{"compound": "Ca5Au2N4", "space_group": "P4/ncc", "system": "carriers: electrons", "method": "HSE06", "minimum direct CB1–CB2 splitting near the conduction band bottom (HSE06, SOC neglected, up to 5 eV) [eV]": 0.00}